An O atom (bonded to 1 Ga and 3 Zn; to 4 Zn without the defect; 3.63 Å from the defect) at an O vacancy holding one H (charge +1; as H on metal; the missing O was bonded to 1 Ga and 3 Zn; nearest metals Zn at 1.7 Å, Zn at 1.8 Å, Zn at 2.6 Å, Ga at 3.2 Å and Ga at 3.2 Å) in amorphous Ga-Zn oxide (Ga:Zn = 1:1) was studied in LAK on r²SCAN geometries (remark: such values missed their lab check; a learned potential made the glass; includes a lasting rearrangement of the glass), where its nuclear quadrupole coupling constant C_Q of ¹⁷O equals 1.15 MHz.
a two-atom system of uncharged Si and Sc in free space (lowest electronic state found, relative to the separate atoms) was studied in scalar-relativistic ωB97M-V (remark: not checked against measurements), where its interaction potential at an internuclear distance of 0.45 Å equals 910.1 eV, its interaction potential at an internuclear distance of 0.5 Å equals 676.4 eV, its interaction potential at an internuclear distance of 0.6 Å equals 404.0 eV, its interaction potential at an internuclear distance of 0.7 Å equals 263.2 eV, its interaction potential at an internuclear distance of 0.8 Å equals 178.9 eV and its interaction potential at an internuclear distance of 0.9 Å equals 118.3 eV.
the gas-phase formation of MoO(OOH)Cl3 and HCl from MoOCl4 and H2O2 by protonolysis was studied in transition-state theory with Eckart tunneling on ωB97M-V//ωB97X-D3(BJ) (remark: this method missed its lab check on rates), where its log₁₀ of the second-order rate constant (cm³ molecule⁻¹ s⁻¹) in the infinite-pressure limit at 100 °C equals -17.9, its log₁₀ of the second-order rate constant (cm³ molecule⁻¹ s⁻¹) in the infinite-pressure limit at 200 °C equals -17.1, its log₁₀ of the second-order rate constant (cm³ molecule⁻¹ s⁻¹) in the infinite-pressure limit at 300 °C equals -16.6 and its log₁₀ of the second-order rate constant (cm³ molecule⁻¹ s⁻¹) in the infinite-pressure limit at 400 °C equals -16.1.
Within scalar-relativistic LDA, an isolated pair of neutral Ge and As atoms (lowest electronic state found, relative to the separate atoms) (remark: not checked against measurements) is found to have an interaction potential at an internuclear distance of 0.6 Å of 928.8 eV, an interaction potential at an internuclear distance of 0.7 Å of 538.3 eV, an interaction potential at an internuclear distance of 0.8 Å of 301.4 eV, an interaction potential at an internuclear distance of 0.9 Å of 175.4 eV, an interaction potential at an internuclear distance of 1 Å of 106.0 eV and an interaction potential at an internuclear distance of 1.1 Å of 65.53 eV.
AlMe3 adsorbed on bare β-Ga2O3(010) (coverage 0.73 per nm², intact) was studied in HSE06-D3//r²SCAN+rVV10 (remark: not checked against measurements; partly dissociated, with a bond stretched by over 18%; the surface is metastable, as it has a lower form; at best metastable, as a reacted form is lower in r2SCAN+rVV10), where its adsorption energy referenced to half a gas-phase Al2Me6 dimer equals -2.18 eV.
The reaction H(g) + H* → H2(g) (abstraction by a radical) at a surface N adatom on InN(0001) 2×2 (N adatoms, H-covered) (1.30 nm² cell) was studied in HSE06-D3(BJ)//r²SCAN+rVV10 (remark: r2SCAN+rVV10 missed its lab check on barriers), where its forward reaction barrier from the adsorbed state equals 0.36 eV, its ΔE‡ measured from the infinitely separated reactants equals 0.38 eV, its backward barrier from the adsorbed products equals 0.12 eV and its effective energy barrier including the desorption step (largest climb from any state to any later state) equals 0.38 eV.
The removal of one surface atom as PH3(g) on H adsorbed on clean InP(110), coverage 5.4 nm⁻² (1.47 nm² cell) was studied in rev-vdW-DF2//r²SCAN+rVV10 (remark: not checked against measurements; an upper bound), where its lowest-energy removal cost among the sites examined, any ligands taken off the surface equals 1.04 eV.
Within r²SCAN+rVV10, the reaction La-O + H2O → La-OH + H-O of one molecule with one La-O bond in amorphous LaAlO3 (at one 2.5 Å bond picked for a low transition state, with the attacked La bonded to 6 O, and the leaving O to 1 Al and 3 La at angles of 91°, 111° and 141° to the bond, at the transition state) (remark: a learned potential made the glass; other bonds change too; the attacked bond doesn't fully break) is found to have a magnitude of the imaginary frequency with all other glass atoms fixed of 302 1/cm, a La–O distance (attacked atom to leaving atom) of 3.13 Å, a La···O separation of the attacked centre and the guest molecule's O of 2.51 Å, a r(O_mol···H_transferred) of 1.15 Å and a r(leaving O···transferred H) of 1.32 Å.
The reaction HfCl4 → HfCl3* + Cl* on bare Cu(111) (0.88 nm² cell) was studied in r²SCAN+rVV10, where its d_TS(Hf–Cl) of the bond cleaved in the reaction equals 2.95 Å, its lower bound on the magnitude of the imaginary vibrational frequency at the transition state equals 50 1/cm and its zero-point energy difference between the transition state and the separated reactants equals -0.01 eV.
Within PBE0-D3(BJ)//ωB97X-D3(BJ), the gas-phase dissociative electron attachment e⁻ + PH2(NHMe) → PH2⁻ + NHMe (remark: not checked against measurements) is found to have a reaction threshold energy from thermochemistry at 0 K of 1.80 eV.
An O atom (bonded to 4 In at 2.13 to 2.27 Å) in amorphous In-Ga oxide (In:Ga = 3:1) (defect-free, quenched sample 4) was studied in r²SCAN with semicore states (remark: such values missed their lab check; a learned potential made the glass), where its nuclear quadrupole coupling constant C_Q of ¹⁷O equals -0.84 MHz.
Within dielectric-dependent range-separated hybrid r²SCAN, Hf_W with an adjacent S vacancy in freestanding single-layer 2H-WS2 (remark: depends on the cell's size; such values missed their lab check) is found to have an E(0/+) - E_VBM of 0.17 eV, an E_CBM - E(0/+) of 2.76 eV and a (+1/0) charge transition level relative to the vacuum level of -6.26 eV.